DFT results

Formula & Space group & Case & Functional & Remark & Result \\
\hline
stannite-type Cu2ZnSnSe4 & - & Ge-on-Se substitution, on 1 of 16 sublattice sites & SG4 & - & theoretical E_LUMO − E_HOMO 0.000 eV \\
monoclinic ordered PbSe0.5Te0.5 & #10 & - & HSE06 & - & theoretical E_LUMO − E_HOMO 0.832 eV \\
MgZn3O4 & Cmcm & Cu substituting for Mg, 1 in 4 & optPBE-vdW & - & theoretical E_LUMO − E_HOMO 0.000 eV \\
trigonal GaAl5As5Sb & #156 & neutral As-site vacancy (site 2 of 5), 48-atom simulation cell & LDA & - & theoretical E_LUMO − E_HOMO 0.000 eV \\
ScPdP & Pnma & neutral Pd-on-Sc antisite, 24-atom cell & r2SCAN & - & theoretical E_LUMO − E_HOMO 0.000 eV \\
rhombohedral ScBi2InO6 & #146 & Sn-on-Bi substitution (site 2 of 2), on 1 of 8 sublattice sites & r²SCAN0 & - & theoretical E_LUMO − E_HOMO 2.546 eV; net spin magnetisation per cell 1 μB; maximum local spin moment 0.212 μB \\
fergusonite YNbO4 & - & Na-on-Nb substitution, on 1 of 4 sublattice sites & r²SCAN+rVV10 & - & theoretical E_LUMO − E_HOMO 1.421 eV \\
K2UF6 & P-62m & - & HSE06 & - & theoretical E_LUMO − E_HOMO 3.535 eV; maximum local spin moment 1.966 μB \\
InGaSb2 & Pmc21 & - & LDA & doubtful: the k-points may have missed a band edge, or a crossing of bands & theoretical E_LUMO − E_HOMO 0.070 eV \\
rhombohedral Ga3PSb2 & #146 & neutral Sb-site vacancy (site 2 of 2), 24-atom simulation cell & PBEsol & - & theoretical E_LUMO − E_HOMO 0.000 eV \\
monoclinic ordered Rb0.5K1.5CuAs & #6 & neutral As-site vacancy (8-fold site), 32-atom simulation cell & PBEsol & - & theoretical E_LUMO − E_HOMO 0.000 eV \\
Ge2Sb4SeTe7 & Pm & neutral Te vacancy (site 6 of 7), 28-atom cell & TASK & - & theoretical E_LUMO − E_HOMO 0.052 eV \\
hexagonal MgMoN2 & #194 & Sr-on-Mo substitution, on 1 of 8 sublattice sites & r2SCAN & - & theoretical E_LUMO − E_HOMO 0.000 eV \\
BaCuBi & P63/mmc & - & optPBE-vdW & - & theoretical E_LUMO − E_HOMO 0.000 eV \\
monoclinic HfSn3S7Se & #8 & neutral antisite Se on the Sn sublattice (next to 5 S and 1 Se), 24-atom simulation cell & BEEF-vdW & - & theoretical E_LUMO − E_HOMO 0.197 eV \\
orthorhombic Si15C & #35 & neutral interstitial Cu atom, 32-atom simulation cell & r2SCAN & - & theoretical E_LUMO − E_HOMO 0.000 eV \\